| Formula | Space group | Case | expt. | Theory | Result |
|---|---|---|---|---|---|
| Hg$_{2}$Cd$_{3}$S$_{3}$Se$_{2}$ | R3m, rhombohedral | - | - | PBEsol+D3 | min. optical phonon freq. at Γ (imag. as negative) 15.65 cm⁻¹ |
| alpha-alane (aluminum trihydride) | - | -1% uniaxial strain along [0001] | - | GGA-PBE | min. optical phonon freq. at Γ (imag. as negative) 310.3 cm⁻¹ |
| GeTi2O6 | C2 | - | - | SevenNet-l3i5 (machine-learned potential) | min. optical phonon freq. at Γ (imag. as negative) 67.01 cm⁻¹ |
| Al$_{3}$NPAs | P3m1, trigonal | +2% biaxial strain in the (0001) plane, other dimensions held | - | GGA-PBEsol | min. optical phonon freq. at Γ (imag. as negative) 78.79 cm⁻¹ |
| indium(II) telluride | P$\bar{6}$m2, hexagonal | - | - | PBE+D3(BJ) | min. optical phonon freq. at Γ (imag. as negative) 17.15 cm⁻¹ |
| Be$_{2}$PI | P3m1, trigonal | - | - | PET-OMat-S+D3(BJ) (machine-learned potential) | min. optical phonon freq. at Γ (imag. as negative) 57.23 cm⁻¹ |
| Mg$_{2}$GeSiO$_{6}$ | R3, rhombohedral | - | - | r²SCAN | min. optical phonon freq. at Γ (imag. as negative) 248.6 cm⁻¹; relative permittivity ε$_{r}$ (electronic contribution, averaged over directions) 3.197; direction-averaged n(0) 1.788; optical birefringence (extraordinary minus ordinary) -0.066 |
| 4H-zinc monosulfide | P6$_{3}$mc, hexagonal | - | ZnS (cubic, F-43m): electronic permittivity = 5.13, refractive index = 2.3 (at 1060 nm, 298 K); ZnS (wurtzite, P63mc): size of the birefringence = 0.004 (single crystal, at 1400 nm) | GGA-PBE | min. optical phonon freq. at Γ (imag. as negative) 54.08 cm⁻¹; relative permittivity ε$_{r}$ (electronic contribution, averaged over directions) 5.886; direction-averaged n(0) 2.426; optical birefringence (extraordinary minus ordinary) 0.010 |